DFT results

crystal, symmetry, system, method, remark, hole mass (harmonic mean over directions) [m_e]
Ba2TiSnO6, "P4/mmm, tetragonal", "+2% [001] uniaxial strain, lateral dimensions fixed", r²SCAN, doubtful, 1.178
BaCaTi2O6, "Fm-3m, cubic", "(001) biaxial strain, ε = +1.2%", PBEsol, doubtful, 1.122